dehydrated a-SiO2 surface carrying free OH groups (1.4 per nm²) alongside strained, exposed Si atoms, C atom (bonded to 3 H and C; one of 2 alike) of intact adsorbed acetylacetone (enol), areal coverage of 0.69 per square nanometer; r2SCAN+rVV10 (remark: one small patch, and a learned potential made the glass; the surface is metastable, as it has a lower form; at best metastable, as a reacted form is lower); bonded C–H distance: 1.09 Å; carbon–carbon bond length: 1.48 Å; height z (z = 0 at the top heavy atom of the adsorbate-free surface): 1.0 Å